Compound & Case & Theory & Remark & Adsorbate-induced vacuum level shift relative to the adsorbate-free surface [eV] \\
\hline
Si(100)-(2×1), with one H on each dimer atom & intact adsorbed CH2, coverage 0.85 per nm² & r²SCAN on r²SCAN+rVV10 geometries & at best metastable, as a reacted form is lower; a bond of the surface opens & 0.07 \\